compound & space group & case & functional & result \\
\hline
C15 HfNi2 & Fd-3m & - & the Boltzmann equation for a metal (on r2SCAN's electron-phonon coupling, with PBEsol's spin-orbit correction) & r2SCAN electron mean free path at room temperature, including any spin-orbit correction 3.4 nm; phonon-limited electrical resistivity at room temperature 59.26 micro-ohm cm; ρ(300 K) for 8 nm × 8 nm wire (r2SCAN, SOC-corrected where applicable) 72.4 micro-ohm cm; Drude relaxation time at room temperature (r2SCAN, with any spin-orbit correction) 9.3 fs; ρ_max/ρ_min over directions (r2SCAN, SOC-corrected where applicable) 1.00; electrical resistivity due to phonon scattering at room temperature in the direction of highest conductivity (r²SCAN plus any spin-orbit coupling correction) 59.26 micro-ohm cm \\
CrMn2Pb2O9(01-2) & P-1 & - & r2SCAN+U & surface formation energy 0.6 J m-2 \\
Pb6LaSr & P4/mmm & - & DFT (r2SCAN) & mean atomic volume 31 Å³ per atom \\
arsenopyrite-type rhodium diphosphide & P21/c & - & hybrid DFT (HSE06) & assured DOS mass md* for holes from HSE06 0.68 m₀ \\
GaTa2Sb3(111) & P-4m2 & - & DFT (r2SCAN) & work function 4.4 eV \\
Al3Fe14Dy2 & R-3m & - & r2SCAN+DMFT at 600 K with a fixed double counting & relative change in ρ at one-tenth of the assumed scattering rate 4 %; electronic thermal conductivity κe in the paramagnetic state at 600 K from DMFT 9.9 W/m-K \\
2H-tungsten ditelluride & - & - & r2SCAN+rVV10 & calculated direct gap Eg^dir 1.08 eV \\
Ag (silver) & - & - & phonons alone in r2SCAN, at 300 K & electron mean free path λ (300 K) 49.2 nm; ρph(300 K) from r2SCAN with any SOC correction 1.78 micro-ohm cm \\
V4SiN3 & Cmcm & - & DFT (r2SCAN) & largest local moment 1.19 μB; saturation magnetisation μ_0M_s 0.00 T; absolute spin polarisation at the Fermi level 0.00 % \\
NbO2F (niobium dioxyfluoride) & Cc & (31-1) slab & DFT (r2SCAN) & surface formation energy 0.8 J m-2 \\
Pd3Te & I-4 & - & r2SCAN+rVV10 & density ρ 10.80 g cm⁻³; signed distance to the hull of all other phases (positive above) 40 meV/atom; E_coh per atom 4.18 eV atom⁻¹; total density of states (TDOS) at EF 0.35 per eV per atom \\
magnesium metagermanate ilmenite(10-14) & - & - & r2SCAN+rVV10 & surface formation energy 1.6 J m-2 \\